DFT results

* amorphous mixed oxide of indium, gallium and zinc in the atomic proportions 4:2:3, O atom (bonded to 2 In, 1 Ga and 1 Zn; to 2 In, 2 Ga and 1 Zn without the defect; 2.46 Å from the defect) at an O vacancy holding one H (charge +1; as H on metal; the missing O was bonded to 2 In and 1 Ga; nearest metals Ga at 1.7 Å, In at 2.2 Å, In at 2.3 Å, Zn at 2.7 Å and Zn at 3.5 Å): r2SCAN meta-GGA (remark: such values missed their lab check; a learned potential made the glass) NQCC C_Q for ¹⁷O 2.50 MHz, electric field gradient asymmetry parameter 0.59
* wurtzite AlN with Ti on 2.08% of the cation sites and C on 2.08% of the anion sites, stress-free, one quasi-random Al47TiCN47 cell: r2SCAN meta-GGA (remark: the same calculation in r2SCAN+rVV10 missed its lab check) kt2 (electromechanical coupling) 6.5 %
* monoclinic ZrO2(-111) hydroxylated to 4.5 bridged OH groups/nm², surface O atom (bonded to 3 Zr, and to Zr of the adsorbate; 0.9 Å below the adsorbate-free surface's top heavy atom) beside the adsorbed product of the step O-Zr(NMe2)3* + O3 → O-Zr(NMe2)2(NMeCH2-OOOH)* (earlier: Zr(NMe2)4 binds at O-H and loses NMe2 as HNMe2), coverage 0.75 per nm²: HSE06 ΔSCF on r2SCAN+rVV10 geometries (remark: its lab check passed, but had no case like this; the product may have lower forms) O 1s core ionization energy (relative to the vacuum level of the surface with no adsorbate, calibrated using one experimental peak) 534.60 eV, O 1s CLS relative to the substrate component -0.04 eV
* Si2Ti(011) surface in Fddd, C54 structure, axes b < a < c, 16.7 Å slab, relaxed in the 1×1 cell, cut between atomic planes 2.08 Å apart, with Ti and Si outermost on both sides, for the Si atom 2.06 Å below the outermost atom: r2SCAN meta-GGA (remark: r2SCAN probably overstates the clean faces' magnetism) z − z_bulk (z along the outward surface normal) -0.04 angstrom, lateral displacement relative to the bulk-terminated position 0.03 angstrom, q_Bader -0.60 e, minimum Si-Si distance 2.505 angstrom
* RuSi in Pm-3m, H trapped at a vacancy of Ru: PBEsol on rescaled r2SCAN geometries (remark: not checked against measurements) log10 of the vacancy concentration per host atom required to trap 50% of the H at 100 °C -13.6, log10 of the vacancy concentration per host atom required to trap 50% of the H at 400 °C -7.6, log10 of the vacancy concentration per host atom required to trap 50% of the H at 800 °C -4.9
* methyl-terminated amorphous SiO2 with residual OH (2.8 Si-CH3 and 1.4 OH per nm²), a model of SiOCH, reaction [C7H5O2]* + Ru(EtCp)2 → EtCp* + [C7H5O2]Ru(EtCp) (Ru(EtCp)2 = bis(ethylcyclopentadienyl)ruthenium) at a full inhibitor layer of benzoic acid (bound by PhCOOH + OH* → C7H5O2* + H2O; 0.7 per nm²), 1.45 nm² cell, gas at 10 Pa: transition-state theory on rev-vdW-DF2//r2SCAN+rVV10 (remark: not checked against measurements; a higher saddle may lie on the way; from a constrained structure, not a true saddle; one patch of a glass that a learned potential made; the slab may have a lower form; with estimated vibrations) log10 k_fwd (k_fwd in s⁻¹, adsorbed reactant) at 250 °C -24.5
* S substituting for Si at the Σ3 (111)[1-10] symmetric tilt boundary in fluorite NiSi2, one solute atom per 0.88 nm²: RPBE (remark: not checked against measurements) effect of solute on work of separation, per solute atom, Rice-Wang (positive = cohesion-enhancing, negative = embrittling), ground-state solute site on either fracture surface 0.07 eV
* Ag(111)-supported Ir5 cluster, lowest flat-lying form: r2SCAN+rVV10 shortest intracluster Ir–Ir distance 2.38 angstrom, shortest adsorbate–Ag(surface) distance 2.64 angstrom, cluster charge by Bader (QTAIM) partitioning -0.69 e, net spin magnetisation of the cluster by Hirshfeld partitioning 4.6 μ_B, adhesion energy relative to the free cluster frozen in its supported geometry (positive = bound) 8.82 eV
* pristine NiAl (110) facet, P atom (bonded to 3 H, and to Ni of the surface) of intact adsorbed PH3, coverage 1.08 per nm²: RPBE ΔSCF on r2SCAN+rVV10 geometries (remark: not checked against measurements) XPS chemical shift of P 2p3/2 vs. P bonded to 3 H in PH3(g) (adsorbate-free surface work function added) -1.53 eV
* low-density a-InGaZnO4 model with ρ = 5.24 g·cm⁻³, Ga atom (neighbours O at 1.80, 1.86 and 1.88 Å; H at 1.65 Å; nearest metal Zn at 2.99 Å; 1.65 Å from the defect) at an O vacancy holding one H (charge +1; as H on metal; the missing O was bonded to 2 Ga and 1 Zn; nearest metals Ga at 1.7 Å, Ga at 1.8 Å, Zn at 3.4 Å, Ga at 3.9 Å and In at 3.9 Å): LAK on r2SCAN geometries (remark: such values missed their lab check; a learned potential made the glass) quadrupole interaction constant C_Q of the ⁷¹Ga nucleus 13.8 MHz, electric field gradient asymmetry parameter 0.73
* product complex of the gas-phase reaction Zr(N(CH3)2)4 + Si(OH)(NH2)3 → Zr(OSi(NH2)3)(N(CH3)2)3 + HN(CH3)2, singlet; second reactant: a molecular model of a silanol on nitride; surface modeled: silicon nitride: PW6B95-D3(BJ)//ωB97X-D3(BJ) (remark: not checked against measurements) enthalpy at 298 K with respect to the infinitely separated reactants -160.7 kJ/mol
* clean strained-Ge (001) surface (2×1, −1.5% in-plane strain), reaction GeH4(g) → GeH3* + H* (dissociative adsorption) at the two atoms of one dimer (bare Ge and bare Ge), 2.48 nm² cell: transition-state theory on r2SCAN+rVV10 (remark: this method missed its lab check on barriers) lg(r/s⁻¹) per free surface site, gas → TS, 1 Torr, 300 °C 0.5, lg(r/s⁻¹) per free surface site, gas → TS, 1 Torr, 400 °C 0.9, lg(r/s⁻¹) per free surface site, gas → TS, 1 Torr, 500 °C 1.2, log10 of the rate constant in s⁻¹ from the adsorbed state at 300 °C 6.9, log10 of the rate constant in s⁻¹ from the adsorbed state at 400 °C 7.7, log10 of the rate constant in s⁻¹ from the adsorbed state at 500 °C 8.3
* bare Cu(111), reaction RuO4 → RuO3* + O* at a full inhibitor layer of 1,2,4-triazole (bound by triazole → C2H2N3* + ½ H2; 5.4 per nm²), less one molecule per cell,, 1.48 nm² cell: optB88-vdW//r2SCAN+rVV10 (remark: not checked against measurements; an unconfirmed saddle; the inhibitors move aside, over an unknown barrier) transition-state energy relative to the separated reactants -1.39 eV, transition-state energy relative to the adsorbed state 1.07 eV, ETS(inhibited) − ETS(uninhibited), each at its best site 0.50 eV
* amorphous mixed oxide of indium, gallium and zinc in the atomic proportions 5:1:6, Ga atom (neighbours O at 1.83, 1.89 and 1.89 Å; H at 1.62 Å; nearest metal Zn at 3.13 Å; 1.62 Å from the defect) at an O vacancy holding one H (charge -1; as H on metal; the missing O was bonded to 1 In, 1 Ga and 1 Zn; nearest metals Ga at 1.8 Å, Zn at 2.1 Å, In at 2.7 Å, In at 3.0 Å and Zn at 3.0 Å): LAK ΔSCF on r2SCAN geometries (remark: not checked against measurements; a learned potential made the glass; it may ionize in a larger cell; metals trap two of the electrons, and in HSE06 such forms are almost never as stable as charge +1; includes a lasting rearrangement of the glass; without the cell's charged background, about 0.2 eV higher per unit of positive charge) XPS chemical shift ΔEb of the Ga 2p level relative to its mean in the defect-free film 0.54 eV
* gaseous As2⁺, doublet, cation of: diarsenic: ωB97X-D3(BJ) Hirshfeld charge on each As atom 0.50 e, spin population (Hirshfeld) of each arsenic atom 0.50
* free-standing α-PbO2-type (Pbcn) GeO2(001) slab with 3 cation layers, indexed on a 4.3 × 5.3 × 4.8 Å cell, bare: one-shot HSE06 on r2SCAN+rVV10 orbitals and geometries (remark: this method missed its lab check; it may have no barrier to the lower form; only metastable; the k-mesh can miss a band edge) ionization energy from the bulk VBM averaged over both surfaces 8.77 eV